DFT (LDA) predicts that a (11-20)-oriented surface of Sc2Ni2SnTe (R3m) (6.4 Å thick) has a work function of 4.06 eV.